Calculated properties

BeP₂ (P4₁2₁2, no. 92), (001)-oriented surface, 8.5 Å thin film | HSE06 | surface formation energy 0.80 J m⁻²
Ba₂LuWO₆ (Fm-3m, no. 225), (110)-oriented surface, 8.8 Å thin film | N12 (remark: doubtful: it includes the strain energy of another functional's geometry) | surface formation energy 1.17 J m⁻²
ScFeSi (I4/mmm, no. 139), (100)-oriented surface, 9.6 Å thin film | MACE-MPA-0 (machine-learned potential) | surface formation energy 1.86 J m⁻²
InAl₂NP₂ (I-4m2, no. 119), (100)-oriented surface, 7.5 Å thin film | MACE-MPA-0+D3(BJ) (machine-learned potential) | surface formation energy 0.93 J m⁻²
Y₂NiZnO₆ (R-3, no. 148), (11-20)-oriented surface, 8.1 Å thin film | r2SCAN | surface formation energy 1.34 J m⁻²
Ni5Ga6 (Immm), (001) surface, 5.9 Å film | vdW-DF-C09 (remark: doubtful: it includes the strain energy of another functional's geometry) | surface formation energy 1.60 J m⁻²
NaCuC₂ (P4/mmm, no. 123), (110)-oriented surface, 10.5 Å thin film | MACE-MPA-0 (machine-learned potential) | surface formation energy 0.37 J m⁻²
La₃GeN (P4/mbm, no. 127), (100)-oriented surface, 3.5 Å thin film | PBEsol | surface formation energy 0.96 J m⁻²
PdIn (P213), (001) surface, 5.2 Å film | HSE06 (remark: doubtful: it includes the strain energy of another functional's geometry) | surface formation energy 0.96 J m⁻²
Pt₂Ni (I4/mmm, no. 139), (001)-oriented surface, 22.0 Å thin film | rVV10 | surface formation energy 1.93 J m⁻²
Co₃Al₄ (R3m, no. 160), (11-20)-oriented surface, 6.8 Å thin film | HISS (remark: doubtful: it includes the strain energy of another functional's geometry) | surface formation energy 1.45 J m⁻²
Sr₂Cu₂Zn (Immm, no. 71), (100)-oriented surface, 4.2 Å thin film | r2SCAN | surface formation energy 0.64 J m⁻²
Cs₂TiF₆ (Fm-3m, no. 225), (110)-oriented surface, 9.5 Å thin film | r2SCAN+D3(BJ)-ATM+SOC | surface formation energy 0.21 J m⁻²
CsRbOsO4 (I-4), (100) surface, 16.6 Å film | PBEsol | surface formation energy 0.16 J m⁻²
CdHg₄SSe₄ (I-4m2, no. 119), (100)-oriented surface, 4.3 Å thin film | r2SCAN | surface formation energy 0.19 J m⁻²
LuCuAs₂ (P4/nmm, no. 129), (100)-oriented surface, 7.6 Å thin film | MACE-MPA-0 (machine-learned potential) | surface formation energy 0.94 J m⁻²
CdZn₄S₃Te₂ (Imm2, no. 44), (010)-oriented surface, 8.1 Å thin film | r2SCAN+D3(BJ)-ATM | surface formation energy 0.46 J m⁻²
Y₃PtIn₅ (P-62m, no. 189), (10-10)-oriented surface, 6.4 Å thin film | HSEsol (remark: doubtful: it includes the strain energy of another functional's geometry) | surface formation energy 1.25 J m⁻²
CaCo₂Si₂N (I4/mmm, no. 139), (100)-oriented surface, 5.5 Å thin film | PBEsol | surface formation energy 2.05 J m⁻²
CaNiSi₃ (I4mm, no. 107), (100)-oriented surface, 4.0 Å thin film | PET-OMat-S (machine-learned potential) | surface formation energy 0.98 J m⁻²
Ag₂SiSeTe₂ (Cmc2₁, no. 36), (010)-oriented surface, 7.4 Å thin film | HSE06 | surface formation energy 0.13 J m⁻²
CsNaPtAs₂ (Cmcm, no. 63), (100)-oriented surface, 6.8 Å thin film | PBEsol | surface formation energy 0.16 J m⁻²
Y₃Cu₂Al (P4/mmm, no. 123), (110)-oriented surface, 7.3 Å thin film | SevenNet-0 (machine-learned potential) | surface formation energy 0.86 J m⁻²
Mg₃ZrCu₄ (R-3m, no. 166), (10-10)-oriented surface, 3.8 Å thin film | PBEsol | surface formation energy 1.48 J m⁻²
TaNiB (Cmcm, no. 63), (001)-oriented surface, 7.6 Å thin film | CHGNet 0.3.0 (machine-learned potential) | surface formation energy 2.13 J m⁻²
Mg2NbPd3 (P4/mmm), (110) surface, 10.3 Å film | LDA (remark: doubtful: it includes the strain energy of another functional's geometry) | surface formation energy 1.73 J m⁻²
Sr2NbO4 (I4/mmm), (100) surface, 8.0 Å film | MACE-MPA-0 (machine-learned potential) | surface formation energy 0.62 J m⁻²
TiCuAl (P-6m2, no. 187), (11-20)-oriented surface, 10.5 Å thin film | PET-OMat-S (machine-learned potential) | surface formation energy 1.73 J m⁻²
La2Au2Ga (P4/mbm), (100) surface, 11.8 Å film | HSE06 (remark: doubtful: it includes the strain energy of another functional's geometry) | surface formation energy 1.02 J m⁻²
BaPt₂Al₂ (P4/nmm, no. 129), (100)-oriented surface, 6.6 Å thin film | HSE03+SOC (remark: doubtful: it includes the strain energy of another functional's geometry) | surface formation energy 0.83 J m⁻²
Sc₄RhPd₂Au (R-3m, no. 166), (10-10)-oriented surface, 5.3 Å thin film | r2SCAN | surface formation energy 1.43 J m⁻²
TaCo₅ (Cmmm, no. 65), (100)-oriented surface, 5.3 Å thin film | PBEsol | surface formation energy 3.16 J m⁻²